Calculated properties

| formula | symmetry | case | functional | result |
|---|---|---|---|---|
| tetragonal zirconium titanium molybdenum nitride Zr2TiMoN4 | I-4m2 | +2% biaxial strain in the (001) plane, other dimensions held | PET-OMAD-S (machine-learned potential) | energy relative to the unstrained cell 16.32 meV/atom; mean in-plane stress, positive in tension 11.24 GPa |
| Al2PAs | P3m1 | -3% uniaxial strain along [0001], other dimensions held | PET-MAD-S 1.6 (machine-learned potential) | energy relative to the unstrained cell 9.965 meV/atom; uniaxial stress, positive in tension -5.049 GPa |